monoclinic C12H14N2O4S (space group No. 7) / r2SCAN+rVV10 / average Bader volume per C atom 8.9 Å3 / average Bader volume per H atom 5.7 Å3 / average Bader volume per O atom 16.3 Å3 / average Bader volume per N atom 12.8 Å3 / average Bader volume per S atom 30.2 Å3
Tl3NpBr6 (space group P21/c) / r2SCAN+U / average Bader volume per Tl atom 33.7 Å3 / average Bader volume per Np atom 22.1 Å3 / average Bader volume per Br atom 41.2 Å3
hexagonal BaOsH9 (space group No. 194) / r²SCAN / average Bader volume per Ba atom 26.4 Å3 / average Bader volume per Os atom 15.3 Å3 / average Bader volume per H atom 7.6 Å3
orthorhombic Co2Ir (space group No. 71) / r²SCAN / average Bader volume per Co atom 10.2 Å3 / average Bader volume per Ir atom 16.7 Å3
triclinic La3AuS6 (space group No. 2) / r2SCAN+rVV10 / average Bader volume per La atom 21.1 Å3 / average Bader volume per Au atom 22.6 Å3 / average Bader volume per S atom 28.3 Å3
monoclinic CaMg2Br6 (space group No. 12) / r2SCAN+rVV10 / average Bader volume per Ca atom 13.3 Å3 / average Bader volume per Mg atom 6.0 Å3 / average Bader volume per Br atom 38.3 Å3
tetragonal Y2Pt9Bi (space group No. 123) / r²SCAN / average Bader volume per Y atom 12.1 Å3 / average Bader volume per Pt atom 18.6 Å3 / average Bader volume per Bi atom 16.6 Å3
monoclinic C9H7BrCl3N3 (space group No. 4) / r2SCAN+rVV10 / average Bader volume per C atom 8.6 Å3 / average Bader volume per H atom 6.5 Å3 / average Bader volume per N atom 13.2 Å3 / average Bader volume per Br atom 36.8 Å3 / average Bader volume per Cl atom 29.3 Å3
Ni3Ir3Ga2 (space group Pmmm) / r²SCAN / average Bader volume per Ni atom 10.3 Å3 / average Bader volume per Ir atom 17.1 Å3 / average Bader volume per Ga atom 9.8 Å3
monoclinic SrZn2Cl6 (space group No. 15) / r2SCAN+rVV10 / average Bader volume per Sr atom 18.8 Å3 / average Bader volume per Zn atom 12.6 Å3 / average Bader volume per Cl atom 31.0 Å3
monoclinic Ca2Au2In3Ga (space group No. 8) / r²SCAN / average Bader volume per Ca atom 14.4 Å3 / average Bader volume per Au atom 28.2 Å3 / average Bader volume per In atom 25.2 Å3 / average Bader volume per Ga atom 20.0 Å3
monoclinic C8H4Br6 (space group No. 15) / r2SCAN+rVV10 / average Bader volume per C atom 9.7 Å3 / average Bader volume per H atom 5.9 Å3 / average Bader volume per Br atom 33.8 Å3
trigonal SrPbMnCl6 (space group No. 163) / r2SCAN+U+rVV10 / average Bader volume per Sr atom 18.9 Å3 / average Bader volume per Pb atom 24.6 Å3 / average Bader volume per Mn atom 11.3 Å3 / average Bader volume per Cl atom 32.9 Å3
Ag2OF3 (space group P-1) / r2SCAN+rVV10 / average Bader volume per Ag atom 16.4 Å3 / average Bader volume per O atom 11.3 Å3 / average Bader volume per F atom 12.8 Å3
Ca3IrAg2 (space group Cmmm) / r²SCAN / average Bader volume per Ca atom 13.9 Å3 / average Bader volume per Ir atom 33.6 Å3 / average Bader volume per Ag atom 31.1 Å3
tetragonal La2LuSi2 (space group No. 127) / r²SCAN / average Bader volume per La atom 24.9 Å3 / average Bader volume per Lu atom 23.8 Å3 / average Bader volume per Si atom 29.1 Å3
orthorhombic La6Ni3Sn14 (space group No. 25) / r²SCAN / average Bader volume per La atom 23.8 Å3 / average Bader volume per Ni atom 16.4 Å3 / average Bader volume per Sn atom 28.6 Å3
orthorhombic KSr2NbO5 (space group No. 71) / r²SCAN / average Bader volume per K atom 20.0 Å3 / average Bader volume per Sr atom 17.3 Å3 / average Bader volume per Nb atom 8.9 Å3 / average Bader volume per O atom 15.8 Å3
monoclinic LaSb3 (space group No. 12) / r2SCAN+rVV10 / average Bader volume per La atom 23.8 Å3 / average Bader volume per Sb atom 32.0 Å3
trigonal CoAlPaO6 (space group No. 149) / r2SCAN+U / average Bader volume per Co atom 6.5 Å3 / average Bader volume per Al atom 3.1 Å3 / average Bader volume per Pa atom 15.5 Å3 / average Bader volume per O atom 12.0 Å3
tetragonal AgSn4Te5 (space group No. 139) / r2SCAN+rVV10 / average Bader volume per Ag atom 22.0 Å3 / average Bader volume per Sn atom 24.7 Å3 / average Bader volume per Te atom 35.7 Å3
CsRb2PdF5 (space group P4/mbm) / r²SCAN / average Bader volume per Cs atom 35.4 Å3 / average Bader volume per Rb atom 24.1 Å3 / average Bader volume per Pd atom 20.1 Å3 / average Bader volume per F atom 15.8 Å3
KScNb6Cl18 (space group R3) / r²SCAN / average Bader volume per K atom 22.9 Å3 / average Bader volume per Sc atom 9.9 Å3 / average Bader volume per Nb atom 13.8 Å3 / average Bader volume per Cl atom 27.4 Å3
SrCaTe2 (space group P4/mmm) / r2SCAN+rVV10 / average Bader volume per Sr atom 19.7 Å3 / average Bader volume per Ca atom 15.6 Å3 / average Bader volume per Te atom 51.6 Å3